First-principles data

Within GGA-PBEsol, LaAsO4 (I41/amd) is found to have a V/N of 15.0 Å³ per atom.